Computed values

Task: estimate the r²SCAN+rVV10 result for WMo2O8 (P-3m1, #164) (-1.5% (0001) biaxial strain).
Answer: density of electronic states g(E) within roughly 0.4 eV on either side of the Fermi level 0.256 states/eV per atom, energy difference ΔE with respect to the unstrained lattice 3.145 meV atom⁻¹ and average in-plane stress (σxx + σyy)/2 (tensile > 0) -2.219 GPa

Task: estimate the vdW-DF-cx result for Zn9Al2Ga (P-1) (remark: doubtful: it relaxed to a cell whose proportions differ from the given one's by over 8%).
Answer: density of electronic states g(E) within roughly 0.4 eV on either side of the Fermi level 0.284 states/eV per atom

Q: What does HSE06 give for Ti6MoAlC4 (P-6m2, #187)?
A: The density of electronic states g(E) within roughly 0.4 eV on either side of the Fermi level is 0.361 states/eV per atom.

Task: estimate the r2SCAN result for Zr2TiNbGe2 (P-4m2, #115).
Answer: density of electronic states g(E) within roughly 0.4 eV on either side of the Fermi level 0.561 states/eV per atom, highest zone-center phonon frequency of the computed cell 323.9 cm⁻¹ and mixing energy relative to ZrTiGe and ZrNbGe in the P4/nmm structure -14.44 meV atom⁻¹

Task: estimate the PBEsol result for Sn3Si4C3 (Cm, #8).
Answer: density of electronic states g(E) within roughly 0.4 eV on either side of the Fermi level 0.189 states/eV per atom

Q: What does MS1 give for Ba2Sr2InGa3Al4 (I4mm, #107) (shear strain of +4.5% between the [110] and [001] directions)?
A: The density of electronic states g(E) within roughly 0.4 eV on either side of the Fermi level is 0.300 states/eV per atom.

Q: What does SOGGA11 give for MgZrZn (P4/nmm, #129)?
A: The density of electronic states g(E) within roughly 0.4 eV on either side of the Fermi level is 0.594 states/eV per atom.

Task: estimate the PBEsol result for Co3InC (Pm-3m).
Answer: density of electronic states g(E) within roughly 0.4 eV on either side of the Fermi level 0.871 states/eV per atom and highest zone-center phonon frequency of the computed cell 718.9 cm⁻¹

Task: estimate the MS-B86bl result for Zr3Si (Pm-3n).
Answer: density of electronic states g(E) within roughly 0.4 eV on either side of the Fermi level 1.180 states/eV per atom

Task: estimate the HSE06 result for LaNiO3 (Imma, #74).
Answer: density of electronic states g(E) within roughly 0.4 eV on either side of the Fermi level 0.184 states/eV per atom

Task: estimate the BEEF-vdW result for ZnAgIn2Al6 (Amm2, #38).
Answer: density of electronic states g(E) within roughly 0.4 eV on either side of the Fermi level 0.354 states/eV per atom, shear modulus (VRH average) 27.34 GPa, E_VRH 70.62 GPa, highest zone-center phonon frequency of the computed cell 349.5 cm⁻¹, mixing energy relative to ZnInAl3 and AgInAl3 in the Cm structure -1.396 meV atom⁻¹ and Poisson's ratio (Voigt–Reuss–Hill average) 0.291

Task: estimate the PBEsol result for Ti3Fe2In (P4/mmm).
Answer: density of electronic states g(E) within roughly 0.4 eV on either side of the Fermi level 0.699 states/eV per atom and highest zone-center phonon frequency of the computed cell 341.6 cm⁻¹

Q: What does r²SCAN+D3(BJ)-ATM give for Cd5HgO6 (C2/m) (remark: doubtful)?
A: The density of electronic states g(E) within roughly 0.4 eV on either side of the Fermi level is 0.241 states/eV per atom.

Task: estimate the HSE12s result for Hf3Sc3Ru4Ga2 (I4/mmm).
Answer: density of electronic states g(E) within roughly 0.4 eV on either side of the Fermi level 0.199 states/eV per atom and highest zone-center phonon frequency of the computed cell 305.7 cm⁻¹

Q: What does r2SCAN give for Ba3Ti2S6 (I4/mmm, #139)?
A: The density of electronic states g(E) within roughly 0.4 eV on either side of the Fermi level is 0.538 states/eV per atom, the DOS spin polarization near EF is 68.71 % and the highest spin magnetic moment among all atomic sites is 0.610 μB.

Q: What does rVV10 give for Re4S3Se5 (P3m1, #156)?
A: The density of electronic states g(E) within roughly 0.4 eV on either side of the Fermi level is 0.882 states/eV per atom, the shear modulus (VRH average) is 21.40 GPa, the E_VRH is 55.56 GPa, the elastic constant C11 is 94.26 GPa, the elastic constant C12 is 12.91 GPa and the elastic constant C13 is 34.32 GPa.